First-principles data

ordered Ta<sub>0.5</sub>Nb<sub>0.5</sub>P (Imm2), Imm2-ordered, unlike-pair fraction 50%; rev-vdW-DF2 (remark: doubtful: it includes the strain energy of another functional's geometry); E − E(Imm2 order, 17% unlike pairs) -0.947 meV per atom